Computed values

SiCl4 on clean α-Al2O3(0001), coverage 0.73 per nm², intact by RPBE-D3//r2SCAN+rVV10 (remark: not checked against measurements; at best metastable, as a reacted form is lower in r2SCAN+rVV10) → energy of adsorption, negative when adsorption is favorable -0.64 eV
hydroxylated m-ZrO2(-111), bridging OH coverage 4.5 nm⁻², reaction MoCl5 → MoCl4* + Cl* at a full inhibitor layer of aniline (bound by aniline + OH* → C6H6N* + H2O; 2.3 per nm²), 1.33 nm² cell by rev-vdW-DF2//r2SCAN+rVV10 (remark: not checked against measurements; other bonds change too) → adsorbed-product state energy with respect to the isolated reactants -1.55 eV
beta-Si3N4, phosphorus-hydrogen pair (P_Si–H_i), charge +1, spin 1/2, about C1 symmetry, nucleus: N with 3 Si at 1.73 to 1.75 Å, 2.41 Å from the atom with the most spin by HSE06 (remark: this charge is never the stable one) → a_iso(¹⁴N) 5.63 MHz, ¹⁴N dipolar HFCC A_dip (A∥ = A_iso + 2A_dip) 2.84 MHz, ¹⁴N quadrupole coupling constant e²qQ/h -2.35 MHz, asymmetry parameter of the electric-field-gradient (EFG) tensor 0.05, net unpaired spin inside the atomic Voronoi polyhedron 0.045 electrons, spin-up minus spin-down s occupation in the atom's PAW sphere 0.003 electrons
diamond cubic Si (space group Fd-3m), In on Si's site next to Te on Si's site, charge +1, atom: Si with 3 Si at 2.34 to 2.35 Å and 1 Te at 2.59 Å, 2.6 Å from the defect by PBEsol ΔSCF on r2SCAN geometries (remark: such values missed their lab check; one k-point can split like atoms by about 0.3 eV; the frozen core may make Si's shifts 10 to 20% too large) → ΔEB(Si 2p) relative to the perfect crystal 0.87 eV